MgIrPtAl (F-43m) | DFT (r2SCAN) | absorption cross section per particle volume (C_abs/V) for a small sphere immersed in water, 400 to 700 nm: 20 μm²/μm³ | absorption cross section per particle volume (C_abs/V) for a small sphere immersed in water, 700 to 1350 nm: 5.4 μm²/μm³
Au2Mg3Sc (Pmc21) | DFT (r2SCAN) | absorption cross section per particle volume (C_abs/V) for a small sphere immersed in water, 400 to 700 nm: 18 μm²/μm³ | absorption cross section per particle volume (C_abs/V) for a small sphere immersed in water, 700 to 1350 nm: 4.1 μm²/μm³
Cu2PdZr (Pmmn) | DFT (r2SCAN) | absorption cross section per particle volume (C_abs/V) for a small sphere immersed in water, 400 to 700 nm: 12 μm²/μm³ | absorption cross section per particle volume (C_abs/V) for a small sphere immersed in water, 700 to 1350 nm: 5.8 μm²/μm³
Ca2GeRh3 (R-3m) | DFT (r2SCAN) | absorption cross section per particle volume (C_abs/V) for a small sphere immersed in water, 400 to 700 nm: 20 μm²/μm³ | absorption cross section per particle volume (C_abs/V) for a small sphere immersed in water, 700 to 1350 nm: 4.9 μm²/μm³
AlGa4La2Pt3 (P-4m2) | DFT (r2SCAN) | absorption cross section per particle volume (C_abs/V) for a small sphere immersed in water, 400 to 700 nm: 21 μm²/μm³ | absorption cross section per particle volume (C_abs/V) for a small sphere immersed in water, 700 to 1350 nm: 5.8 μm²/μm³
MoW2 (I4/mmm) | DFT (r2SCAN) | absorption cross section per particle volume (C_abs/V) for a small sphere immersed in water, 400 to 700 nm: 9.7 μm²/μm³ | absorption cross section per particle volume (C_abs/V) for a small sphere immersed in water, 700 to 1350 nm: 5.3 μm²/μm³
Hf6IrSn (R-3) | DFT (r2SCAN) | absorption cross section per particle volume (C_abs/V) for a small sphere immersed in water, 400 to 700 nm: 14 μm²/μm³ | absorption cross section per particle volume (C_abs/V) for a small sphere immersed in water, 700 to 1350 nm: 4.7 μm²/μm³
DyTl (Pm-3m) | DFT (r2SCAN) | absorption cross section per particle volume (C_abs/V) for a small sphere immersed in water, 400 to 700 nm: 15 μm²/μm³ | absorption cross section per particle volume (C_abs/V) for a small sphere immersed in water, 700 to 1350 nm: 4.0 μm²/μm³